LaBiFe2O6 (P4/mmm) by DFT-r2SCAN => magnetic moment 0.7 μB/atom